DFT results

Crystal & Space group & Functional & Formation energy [eV per atom] \\
\hline
TiScP2 & R-3m, #166 & hybrid DFT (HSE06) & -1.45 \\